Simulation summary

According to r2SCAN meta-GGA, monoclinic Gd(OH)2Cl in #11 has a mean phonon frequency ⟨ω⟩ for Gd atoms of 126 cm-1, a mean phonon frequency ⟨ω⟩ for O atoms of 414 cm-1, a mean phonon frequency ⟨ω⟩ for H atoms of 1636 cm-1 and a mean phonon frequency ⟨ω⟩ for Cl atoms of 157 cm-1.
According to PBEsol+SOC, half-Heusler MgAuSn in #216 has an energy below which phonons contribute half of the electrical resistivity at 77 K of 10 meV.
According to r2SCAN meta-GGA, monoclinic Ba4Cu2O7 in #14 has a mean phonon frequency ⟨ω⟩ for Ba atoms of 110 cm-1, a mean phonon frequency ⟨ω⟩ for Cu atoms of 255 cm-1 and a mean phonon frequency ⟨ω⟩ for O atoms of 346 cm-1.
According to r2SCAN+U, CaV4O6 in P21/m has an energy above the convex hull of 17 meV atom⁻¹ and a crystallographic density Dx of 4.90 g/cc.
At the HSE06+SOC level, holes in orthorhombic BaZnOSe in #63 shows a Seebeck coefficient (1e+18 cm⁻³ doping, 900 K) of 626 uV/K, a Seebeck coefficient (1e+19 cm⁻³ doping, 900 K) of 428 uV/K, a Seebeck coefficient (1e+20 cm⁻³ doping, 900 K) of 238 uV/K and a Seebeck coefficient (1e+21 cm⁻³ doping, 900 K) of 97 uV/K.
According to r2SCAN meta-GGA, LuCuB5O10 in Ibam (remark: without LO-TO splitting) has a highest Γ-point phonon frequency of 1466 cm-1.
According to r2SCAN+SOC, holes in monoclinic Ca2Sn3O8 in #12 (remark: The holes are so heavy that they may hop rather than move in bands, which the calculation assumes) has a Seebeck coefficient (1e+18 cm⁻³ doping, 900 K) of 883 uV/K, a Seebeck coefficient (1e+19 cm⁻³ doping, 900 K) of 685 uV/K, a Seebeck coefficient (1e+20 cm⁻³ doping, 900 K) of 486 uV/K and a Seebeck coefficient (1e+21 cm⁻³ doping, 900 K) of 288 uV/K.
According to r2SCAN meta-GGA, hexagonal LaZnSn in #194 has a root-mean-square displacement of lanthanum along the c axis at 298 K of 0.084 Å, a 298 K rms displacement ⟨u_⊥c²⟩^(1/2) of lanthanum atoms of 0.085 Å, a root-mean-square displacement of zinc along the c axis at 298 K of 0.139 Å, a 298 K rms displacement ⟨u_⊥c²⟩^(1/2) of zinc atoms of 0.089 Å, a root-mean-square displacement of tin along the c axis at 298 K of 0.092 Å and a 298 K rms displacement ⟨u_⊥c²⟩^(1/2) of tin atoms of 0.080 Å.
At the r2SCAN+rVV10 level, rhombohedral Cs3Tb2Br9 in #167 shows an averaged Cs self-IFC of 17 N/m, an averaged Tb self-IFC of 158 N/m and an averaged Br self-IFC of 55 N/m.
According to r2SCAN meta-GGA, orthorhombic Gd2HfO5 in #63 has an ω_max of 744 cm-1, a zone-center wavenumber νLO of the highest longitudinal mode of 744 cm-1, a mean vibrational frequency of 313 cm-1, an equivalent Debye temperature for the first phonon frequency moment of 600 K, a widest gap in the phonon density of states of 18 cm-1 and a zero-point energy (ZPE) of 58.1 meV atom⁻¹.
According to r2SCAN meta-GGA, C40 TaSi2 in P6422 (at 300 K) has an ω at 50% κph accumulation of 71 cm-1 and an ω at 90% κph accumulation of 132 cm-1.
At the r2SCAN meta-GGA level, monoclinic Ca5MnP4 in #8 shows an ω_max of 374 cm-1, a zone-center wavenumber νLO of the highest longitudinal mode of 374 cm-1, a mean vibrational frequency of 190 cm-1, an equivalent Debye temperature for the first phonon frequency moment of 365 K, a widest gap in the phonon density of states of 8 cm-1 and a zero-point energy (ZPE) of 35.4 meV atom⁻¹.
According to r2SCAN+SOC, trigonal Ag2ScInO4 in #164 (remark: The undoped crystal's own electrons and holes change the coefficient by 10 μV/K or more up to 10¹⁸ per cm³ at 900 K, and the second set's often at heavier doping and lower temperature too. Those values hang on the gap, and on giving electrons and holes the same relaxation time. r2SCAN usually makes a gap too narrow. HSE06 gives these bands a gap of 2.16 eV) has an undoped Seebeck coefficient α at 900 K (scattering rate ∝ DOS) of -665 uV/K.
According to r2SCAN meta-GGA, monoclinic B4C in #8 has an ω_max of 1651 cm-1, a zone-center wavenumber νLO of the highest longitudinal mode of 1650 cm-1, a mean vibrational frequency of 751 cm-1, an equivalent Debye temperature for the first phonon frequency moment of 1440 K, a widest gap in the phonon density of states of 456 cm-1 and a zero-point energy (ZPE) of 139.6 meV atom⁻¹. Measurements on B4C (R-3m) find a Debye temperature of 1370 K (calorimetric).
At the HSE06+SOC level, triclinic BaSiTe3 in #2 shows an undoped Seebeck coefficient along the best-conducting direction at 900 K of 83 uV/K, an intrinsic Seebeck coefficient along the second most conductive axis at 900 K of 49 uV/K and an undoped Seebeck coefficient along the third-best conducting direction at 900 K of -477 uV/K.
According to HSE06+SOC, conduction-band electrons in chalcopyrite Ga0.5Al0.5As in #122 has a peak thermoelectric power factor per relaxation time at room temperature of 18 ×10¹⁰ W/(m K² s), a peak thermoelectric power factor per relaxation time at 600 K of 62 ×10¹⁰ W/(m K² s) and a peak thermoelectric power factor per relaxation time at 900 K of 120 ×10¹⁰ W/(m K² s).